Computed values

With B2GP-PLYP-D3(BJ)//ωB97X-D3(BJ), we obtain for e + ZnCl → Zn+ + Cl- + e (ion-pair production, gas phase) (remark: not checked against measurements) a thermochemical threshold at 0 K of 7.88 eV. With ωB97M-V//ωB97X-D3(BJ), we obtain for the gas-phase electron-impact dissociative ionization e + AlCl₂(NCO) → AlCl₂⁺ + NCO + 2e (remark: not checked against measurements) a thermochemical threshold at 0 K of 12.94 eV. With CCSD(T)//ωB97X-D3(BJ), we obtain for gas-phase CO⁺ formation via e⁻ + Pt(CO)₂ → Pt(CO) + CO⁺ + 2e⁻ (remark: not checked against measurements) a thermochemical threshold at 0 K of 15.98 eV. Calculations on the gas-phase dissociative ionization e⁻ + BMe(PH3) → BMe + PH3⁺ + 2 e⁻ with ωB97M-V//ωB97X-D3(BJ) (remark: not checked against measurements; a ground state's spin is unsure) yield a thermochemical threshold at 0 K of 9.84 eV.